First-principles data

According to r2SCAN+rVV10, As substituting for Se in a sheet of HfZr2Se6 (1 in 24) has an E_vac − E_F of 6.0 eV.
At the LDA level, monoclinic SnHfSe4 (C2/m) shows a density of states within about 0.2 eV of the Fermi energy of 0.265 states/eV per atom.
According to LDA, a (11-20) film of AgCo (around 8 Å thick, {110} surface in the parent cubic setting) has an E_vac − E_F of 4.5 eV.
At the MACE-MPA-0 (machine-learned potential) level, PtCu5 (Cmmm) (remark: without LO-TO splitting) shows a highest phonon wavenumber at q = 0 (without LO–TO splitting) of 220 1/cm.